Hf4P5 in I4/m was studied in DFT-PBEsol, where its density of states within about 0.4 eV of the Fermi level equals 0.306 states/eV per atom.